Simulation summary

Within r2SCAN, antipolar orthorhombic (Pbca) ZrO2 doped with 6.25 cat.% Ti (in-plane lattice fixed to the polar phase's (111) plane at -1% biaxial strain, most stable orientation of this phase, one Zr30Ti2O64 special quasirandom structure) (remark: not checked against measurements) is found to have a smallest pseudocubic lattice constant of 5.013 Å, an intermediate pseudo-cubic cell parameter of 5.068 Å and a longest pseudocubic lattice constant of 5.245 Å.

Within rev-vdW-DF2, the reaction Nb(CH3)3Cl2(g) + 6 SiH2I2(g) → NbSi2(s) + 3 SiI4(g) + SiCl2(g) + 9/2 H2(g) + 3 CH4(g) (remark: this method missed its lab check, putting depositions too far uphill) is found to have an electronic energy of reaction of -3.48 eV, a ΔG at 200 °C with each gas at 1 bar of -5.18 eV, a ΔG at 300 °C with each gas at 1 bar of -5.54 eV and a ΔG at 400 °C with each gas at 1 bar of -5.90 eV.

Within r²SCAN+rVV10, Be-Si co-doped h-BN-like AlN (12.5% Be, 12.5% Si of cation sites), constrained to be planar (0 GPa, Al36Be6Si6N48 quasirandom supercell, single configuration) (remark: not checked against measurements) is found to have a relative energy with respect to the wurtzite phase of 270.6 meV per formula unit.

Within r²SCAN+rVV10, one Sc atom on free-standing monolayer h-BN with a six-atom hole (one ring) whose 6 rim atoms each carry one H (at its landing site) (remark: this method missed its lab check) is found to have a distance of the atom from the monolayer mid-plane of 1.36 Å.